Calculated properties

crystal & space group & method & result \\
\hline
Li2PtO2 & Immm & r2SCAN+rVV10 & lattice thermal conductivity along a at 300 K by the Boltzmann equation in r2SCAN 28.37 W/(m K); lattice thermal conductivity along b at 300 K by the Boltzmann equation in r2SCAN 8.32 W/(m K); lattice thermal conductivity along c at 300 K by the Boltzmann equation in r2SCAN 9.66 W/(m K); free path beyond which half of the heat is carried at 300 K by the Boltzmann equation in r2SCAN 30.7 nm; mean lattice thermal conductivity with one isotope of each element at 300 K by the Boltzmann equation in r2SCAN 15.59 W/(m K); share of the heat-carrying phonons' scattering that is by four-phonon collisions at 300 K by the Boltzmann equation in r2SCAN 12.5 % \\
Al$_{4}$CdSb$_{4}$S & R3m, #160 & derived from AMSET without the carriers' screening of phonons (r2SCAN's bands fitted to HSE06's, with spin-orbit coupling), and from the phonons' Boltzmann equation (r2SCAN+rVV10) & peak figure of merit with holes at 600 K for the lattice scaled from 300 K 0.069 \\